According to DFT (PBEsol), rhombohedral K2O (R-3m) has a ρ of 2.023 g/cm³, a mean nearest-neighbour (NN) spacing of 2.641 Å, an a-axis lattice constant of 4.210 Å, a c of 30.22 Å and a ⟨dNN⟩ (K site, 3-fold coordination) of 2.648 Å. When K2O (CaF2 type, Fm-3m) is measured, the density is 2.32 g/cm³.
At the r2SCAN meta-GGA level, tetragonal CrFe2Ni9 (P4/mmm) shows a formation enthalpy of -0.08 eV/atom.
At the DFT (PBEsol) level, orthorhombic Mg2HgSe2Te (Cmc21) shows a calculated direct band gap of 1.241 eV.
According to PBEsol+SOC, hexagonal UHg2 (P6/mmm) (+3.6% (0001) biaxial strain, out-of-plane dimension fixed) has a D(E) averaged from about 0.2 eV below to about 0.2 eV above EF of 1.638 states/eV per atom, a highest spin moment of any atom of 2.784 μ_B and a largest single-atom μ_orb (magnitude) of 2.085 μ_B.
At the DFT-LDA level, monoclinic CaSnI4 (C2/m) shows a conduction-band effective mass of 0.36 m_0.
At the AM05 level, Hf4CO (Imma) (remark: doubtful: it includes the strain energy of another functional's geometry) shows a ΔE relative to Cmmm of 61.57 meV per atom.
According to r2SCAN+D3(BJ), monoclinic In3GaSe3S (Cm) (+2% (100) biaxial strain) has a hole effective mass mh* harmonically averaged over directions of 0.210 m_0, a strain energy of 6.197 meV per atom and an average in-plane stress (tensile positive) of 1.795 GPa.
According to MACE-MPA-0 (machine-learned potential), cubic NbWCr2 (Fm-3m) has a lowest zone-center optical phonon frequency (negative if imaginary) of 183.7 1/cm.
At the RPA@r2SCAN level, orthorhombic NiSi (Pmmn) shows a formation enthalpy of -0.33 eV/atom. Experimentally, NiSi (Pnma) has a formation enthalpy of -20.5 kcal/mol (298 K, listed as formation energy).
At the EAM (force field) level, Co4PtCu (Pmm2) shows a lowest zone-center optical phonon frequency (negative if imaginary) of 62.38 1/cm.
At the DD-RSH-CAM level, trigonal HfW2O8 (P-3m1) (+2% (0001) biaxial strain) shows a calculated direct band gap of 6.526 eV.
According to r2SCAN meta-GGA, orthorhombic TiPd3 (Pmmn) has a ρ of 10.24 g/cm³, a mean nearest-neighbour (NN) spacing of 2.728 Å, an a-axis lattice constant of 4.434 Å, a b-axis lattice constant of 5.534 Å, a c of 4.854 Å and a ⟨dNN⟩ (Pd site, 12-fold coordination) of 2.762 Å.